1. Au$_3$Mg$_2$SbO$_6$ [C2/m]: DFT-HSE06 formation energy -1.38 eV/atom
2. B3 MgSe, (110) face: DFT-r2SCAN ionization energy 6.45 eV
3. RuZr$_3$Ba$_{24}$O$_{31}$S [Pmm2]: DFT-r2SCAN (remark: the magnetic order is undecided) net magnetic moment 0.03 μB/atom
4. CuAu-ordered InAlAs2 [P-4m2], (100) surface: DFT-r2SCAN surface energy 0.70 J/m2
5. BeCo$_2$Y$_2$Si [C2/m], (011) face: DFT-r2SCAN surface energy 1.39 J/m2
6. RbLa2PS2 [P-3m1]: r2SCAN+rVV10 volume 29.5 Å³/atom
7. Ta$_2$AlO$_6$ [P4$_2$/mnm]: DFT-HSE06 calculated least direct gap 1.54 eV
8. ZnMg$_3$O$_4$ [Pm$\bar{3}$m]: r2SCAN+U, scaled to measurement energy of Mn²⁺'s emission from r2SCAN+U 1.74 eV
9. Ni$_2$TbP [Pnma], (201) face, spin-restricted: DFT-r2SCAN surface energy 1.29 J/m2
10. K2ZnS2 [Ibam], (110) surface: DFT-r2SCAN surface energy 0.30 J/m2
11. Bi$_{12}$Te$_{17}$ [C2/m]: r2SCAN+rVV10 shear modulus 9 GPa, Young's modulus 22 GPa
12. Ga$_2$Fe$_3$Ag$_3$Se$_8$ [P$\bar{4}$]: DFT-r2SCAN shear modulus 17 GPa, Young's modulus 46 GPa